DFT results

1. bowieite (rhodium(III) sulfide): DFT (r2SCAN) share of the lattice thermal conductivity that is tunnelling between modes at 300 K by the Boltzmann equation in r2SCAN 1 %, ratio of the lattice thermal conductivity in r2SCAN at 300 K in the best direction to that in the worst 1.4, lattice thermal conductivity in r2SCAN at 300 K in the worst direction 17.70 W/(m K), mean width of the phonons, as a share of their frequency, in r2SCAN at 300 K 0.4 %, lattice thermal conductivity in its best direction at 300 K by the Boltzmann equation in r2SCAN 23.94 W/(m K), free path beyond which half of the heat is carried at 300 K by the Boltzmann equation in r2SCAN 110.2 nm
2. tetragonal Zn4CsP3 (P4/mmm): DFT (r2SCAN) share of the lattice thermal conductivity that is tunnelling between modes at 300 K by the Boltzmann equation in r2SCAN 7 %, ratio of the best direction's lattice thermal conductivity to the worst's at 300 K by the Boltzmann equation in r2SCAN 2.43, share of the heat-carrying phonons' scattering that is by four-phonon collisions at 300 K by the Boltzmann equation in r2SCAN 15 %
3. AlSiP3 (Pnma): DFT (r2SCAN) share of the lattice thermal conductivity that is tunnelling between modes at 300 K by the Boltzmann equation in r2SCAN 3 %, ratio of the best direction's lattice thermal conductivity to the worst's at 300 K by the Boltzmann equation in r2SCAN 1.28, lattice thermal conductivity in its worst direction at 300 K by the Boltzmann equation in r2SCAN 10.30 W/(m K), mean width of the phonons, as a share of their frequency, at 300 K by the Boltzmann equation in r2SCAN 0.7 %, lattice thermal conductivity in its best direction at 300 K by the Boltzmann equation in r2SCAN 13.14 W/(m K), mean lattice thermal conductivity with one isotope of each element at 300 K by the Boltzmann equation in r2SCAN 11.47 W/(m K)
4. K2PtS2 (Immm): Boltzmann equation in r2SCAN share of the lattice thermal conductivity that is tunnelling between modes at 300 K by the Boltzmann equation in r2SCAN 3 %, mean lattice thermal conductivity in r2SCAN at 300 K 3.86 W/(m K), ratio of the best direction's lattice thermal conductivity to the worst's at 300 K by the Boltzmann equation in r2SCAN 4.59, lattice thermal conductivity in its worst direction at 300 K by the Boltzmann equation in r2SCAN 1.75 W/(m K), mean width of the phonons, as a share of their frequency, at 300 K by the Boltzmann equation in r2SCAN 2.0 %